r²SCAN run on orthorhombic intermetallic Au₂Ag(100) surface in Cmcm, No. 63, film 6.1 angstroms in thickness finished: vacuum work function = 4.77 eV
GGA-PBEsol run on tetragonal La₂SbO₂(101) surface in I4/mmm, No. 139, film 7.7 angstroms in thickness (remark: doubtful: the cells may differ in a second way, such as a distortion that only some of them made, so their differences needn't come from the stated change) finished: vacuum work function = 1.88 eV
r²SCAN run on tetragonal intermetallic Ca₅Pd₄Ag(101) surface in P4/mmm, No. 123, film 13.7 angstroms in thickness finished: vacuum work function = 3.38 eV
r2SCAN+D3(BJ) run on tetragonal zirconium titanium niobium nitride (ZrTi₂Nb₂N₅) in I4mm, No. 107, (110) face, film 6.5 angstroms in thickness finished: vacuum work function = 2.75 eV
HSE run on Rh5Cu in P4/mmm, (101) surface, 7.8 Å film finished: vacuum work function = 4.55 eV
GGA-PBEsol run on tetragonal intermetallic Nb₄Ru₅Zn(101) surface in P4/mmm, No. 123, film 12.3 angstroms in thickness finished: vacuum work function = 4.05 eV
r2SCAN+rVV10 run on Zr3PtNi2Zn3 in P-62m, (10-10) surface, 6.0 Å film finished: vacuum work function = 3.69 eV
optB86b-vdW run on Bi₂Sb₂Se₃Te₃, substitutional As impurity at the Se site (3-fold site) in a sheet, 1 of 6 replaced (remark: doubtful) finished: vacuum work function = 5.38 eV
r²SCAN run on hexagonal calcium palladium gallium germanide (Ca₃PdGa₃Ge₂) in P6̄2m, No. 189, (101̄0) face, film 17.9 angstroms in thickness finished: vacuum work function = 3.07 eV
r2SCAN+D3(BJ) run on monoclinic niobium molybdenum sulfide (NbMoS₄) in Cm, No. 8, 2D slab, layer count 2 finished: vacuum work function = 6.21 eV
optB88-vdW run on SnPtGe in F-43m, (110) surface, 11.0 Å film finished: vacuum work function = 4.49 eV
GGA-PBEsol run on hexagonal intermetallic La₂Cu₃Al(101̄0) surface in P6₃/mmc, No. 194, film 14.4 angstroms in thickness finished: vacuum work function = 2.39 eV
SG4 run on tetragonal CuThAsO(100) surface in P4/nmm, No. 129, film 3.9 angstroms in thickness finished: vacuum work function = 3.68 eV
optB88-vdW run on tetragonal strontium manganese carbide (SrMn₂C₂) in I4/mmm, No. 139, (100) face, film 5.3 angstroms in thickness finished: vacuum work function = 3.30 eV
SG4 run on tetragonal intermetallic Hf₂TaAu(110) surface in P4/mmm, No. 123, film 4.7 angstroms in thickness finished: vacuum work function = 3.96 eV
HSE run on tetragonal intermetallic Y₂CoAg(110) surface in P4/mmm, No. 123, film 4.7 angstroms in thickness (remark: doubtful) finished: vacuum work function = 2.94 eV
HSE run on Pt4CuGa in C2/m, (100) surface, 16.5 Å film finished: vacuum work function = 5.64 eV
r2SCAN+SOC run on YScIr in Pnma, (010) surface, 12.7 Å film finished: vacuum work function = 3.21 eV
r²SCAN run on LaBi2Sb2 in Cmcm, (001) surface, 4.7 Å film finished: vacuum work function = 3.49 eV
WC run on MgNbPt2 in P4/mmm, (110) surface, 10.1 Å film finished: vacuum work function = 4.45 eV
HSE run on monoclinic yttrium cobalt telluride (Y₃CoTe) in P2₁/m, No. 11, (110) face, film 6.9 angstroms in thickness finished: vacuum work function = 3.12 eV
r²SCAN run on tetragonal hafnium titanium carbide (Hf₄TiC₅) in I4/m, No. 87, (100) face, film 7.2 angstroms in thickness finished: vacuum work function = 3.63 eV
GGA-PBEsol run on rhombohedral intermetallic Ag₂CuAl₂(112̄0) surface in R3m, No. 160, film 8.6 angstroms in thickness finished: vacuum work function = 4.21 eV
r²SCAN run on monoclinic tantalum niobium nitride (TaNbN) in P2₁/m, No. 11, (010) face, film 4.6 angstroms in thickness finished: vacuum work function = 3.50 eV